| formula | space group | functional | reflectance (450 nm) [%] | reflectance (550 nm) [%] | reflectance (633 nm) [%] | reflectance (650 nm) [%] |
|---|---|---|---|---|---|---|
| tetragonal Ta<sub>2</sub>W<sub>2</sub>Ru | I4/mmm | DFT-r2SCAN | 59 | 57 | 57 | 56 |
| tetragonal Ca<sub>2</sub>RhAu | P4/mmm | DFT-r2SCAN | 60 | 58 | 68 | 69 |
| Hf2Mo3Si4 | P21/c | DFT-r2SCAN | 47 | 49 | 54 | 54 |
| orthorhombic Sc<sub>3</sub>Hf | Imm2 | DFT-r2SCAN | 58 | 54 | 53 | 52 |